crystal, system, functional, remark, pre-cleavage As-Cl bond length [angstrom]
otherwise clean AlAs(001)-c(4×4)β, "reaction Cl* → Cl(g) (desorption of a radical) at a surface As atom, a neighbouring As bears nothing, the dimer is the middle one of its block, 1.28 nm² cell", r2SCAN+rVV10, includes a rearrangement of the surface; the surface rearranged as it relaxed, 2.22